Simulation summary

| Formula | System | Method | Remark | Result |
|---|---|---|---|---|
| bare amorphous InGaZnO4 | surface Zn atom (bonded to 3 O, and to N of the adsorbate; 1.6 Å below the adsorbate-free surface's top heavy atom) beside intact adsorbed NH3, coverage 0.86 per nm² | r²SCAN+rVV10 | one small patch, and a learned potential made the glass | shortest Zn-O bond distance 1.90 Å; longest Zn–O bond length 2.05 Å; bond length between surface Zn and adsorbate N 2.04 Å |
| hydroxylated wz-ZnO(0001) (5.6 μ-OH nm⁻²) | surface Zn atom (bonded to 3 O, and to O of the adsorbate; 1.3 Å below the adsorbate-free surface's top heavy atom) beside intact adsorbed MeOH, coverage 0.92 × 10¹⁴ cm⁻² | r²SCAN+rVV10 | the slab has an unscreened polarization field; a bond of the surface opens | shortest Zn-O bond distance 1.96 Å; longest Zn–O bond length 1.98 Å; bond length between surface Zn and adsorbate O 2.04 Å |